Simulation summary

At the HSE06 level, a C-on-P substitution (CP) in zinc-blende AlP [F-43m, cubic] (remark: not checked against measurements) shows a highest stable charge q of 0.00 e and a lowest stable defect charge state of -1 e.

At the PBEsol on HSE06 geometries level, a Zn–Zn defect pair (ZnGa–ZnGa) in InGaZnO4 [P2/m, monoclinic] (Ga and Zn ordered in rows, charge +1, spin 3/2, about Cs symmetry, nucleus: Zn with 5 O at 1.96 to 2.07 Å, part of the defect, 2.0 Å from the atom with the most spin) (remark: a mean over unlike nuclei or directions) shows a quadrupole coupling constant of ⁶⁷Zn of 3.33 MHz and an atomic spin population (Voronoi partitioning) of 0.089 electrons.

At the rev-vdW-DF2 level, the TiSi(210) slab with one P atom substituted at the Ti site 0.8 Å below its Si/Ti-terminated surface (axes b < c < a, P relaxes off the site) shows a height h of P above the top atoms of the bare surface of -0.48 Å, an off-centre displacement of the phosphorus atom of 0.99 Å, a distance between P and the closest Si atom of 2.20 Å, a distance between P and the closest Ti atom of 2.58 Å, a Bader charge of the phosphorus atom of -1.06 e and a largest shift in a host atom's position of 0.62 Å.

According to PBEsol ΔSCF on r2SCAN+rVV10 geometries, a C atom (bonded to H and 2 C; one of 3 alike) of intact adsorbed pyridine on bare Si0.5Ge0.5(100), with buckled dimers (p(2×2)) (coverage 0.82 per nm²) (remark: one random arrangement of the alloy; less sure, as electrons probably drifted into a level that the hole pulls down) has a binding energy Eb of the carbon 1s level with respect to the vacuum level of the surface without adsorbates (calibrated to one measured line) of 290.34 eV.

According to r2SCAN+rVV10, tetrakis(dimethylamido)hafnium adsorbed on a full inhibitor layer of 3-hexyne (bound by hexyne + H* → C6H11*; 2.7 per nm²), less one molecule per cell, on amorphous TiO2 with 4.1 OH per nm² (1.46 nm² cell) (remark: not checked against measurements; it binds more strongly between the inhibitors; one patch of a glass that a learned potential made) has an energy change on adsorption of the intact molecule (negative if bound) of -0.89 eV.

According to harmonic transition-state theory on RPBE//rev-vdW-DF2, the reaction CN* → C* + N* on Si-terminated C49-TiSi2(021) (axes a < c < b) has a log10 kf(200 °C) in s⁻¹ of 6.1, a log10 kf(300 °C) in s⁻¹ of 7.3, a log10 kf(400 °C) in s⁻¹ of 8.2 and a common logarithm of the rate constant of the back reaction in s⁻¹ per site, at 300 °C and unit coverages of -3.2.

According to r2SCAN molecular dynamics, the recoil ejection of CuCl from the surface of initially clean Cu(111) surface with Cl at a coverage of 4.6 × 10¹⁴ cm⁻² (kick along the outward normal to the group CuCl as a whole with ligands that it shared with its neighbours, which has 9 Cu-Cu and 2 Cl-Cu bonds to the surface and whose Cu lies 1.82 Å below the highest atom, 0.66 nm² cell at 0 K, one trajectory after a recoil of 5.135 eV) has a force pulling the CuCl fragment back toward the surface at 182.85 fs of 0.43 eV/Å.

According to LAK on r2SCAN geometries, a Zn atom (bonded to 4 O; 3.53 Å from the defect) at an O vacancy holding two H (charge +2; as one H on metal and a hydroxyl; the missing O was bonded to 2 In and 1 Ga; nearest metals Ga at 1.7 Å, In at 2.1 Å, Zn at 3.2 Å, In at 3.3 Å and Zn at 3.4 Å) in amorphous In-Ga-Zn oxide (In:Ga:Zn = 5:1:6) (remark: such values missed their lab check; a learned potential made the glass) has a nuclear quadrupole coupling constant C_Q of ⁶⁷Zn of 19.4 MHz.

According to HSE06 (relaxed in HSE06) + transition-state theory with r2SCAN prefactors, O-site vacancy in 1:5 In:Zn amorphous oxide (cation atomic ratio) (realization no. 6 of the 150-atom cell) (remark: a learned potential made the glass; not checked against measurements) has a base-10 logarithm of the defect diffusivity in cm²/s at 100 °C, Fermi energy at the conduction band edge, with trapping at charge 0 of -16.4, a base-10 logarithm of the defect diffusivity in cm²/s at 200 °C, Fermi energy at the conduction band edge, with trapping at charge 0 of -13.3, a base-10 logarithm of the defect diffusivity in cm²/s at 300 °C, Fermi energy at the conduction band edge, with trapping at charge 0 of -11.3 and a base-10 logarithm of the defect diffusivity in cm²/s at 400 °C, Fermi energy at the conduction band edge, with trapping at charge 0 of -10.0.

At the rev-vdW-DF2 level, the transition state for diffusion of C into the Si-terminated PtSi(011) surface (axes b < a < c, 1.3 C atoms/nm², between its most stable site up to 2.37 Å deep and that 2.37 to 4.73 Å deep) shows a largest shift in a host atom's position of 0.63 Å and a deformation energy E_def of the host lattice of 2.34 eV.

According to PBE0-D3(BJ)//ωB97X-D3(BJ), the gas-phase dissociative ionization e⁻ + SiMe2Br → SiMe2⁺ + Br + 2 e⁻ (remark: not checked against measurements) has a thermodynamic threshold (T = 0 K) of 10.88 eV.

At the ωB97X-D3(BJ) level, gaseous MoH(cyclo[CH2CHCHCHCHCHCH])(N(SiH3)2)(CO)2 shows a net dipole moment of 5.58 D.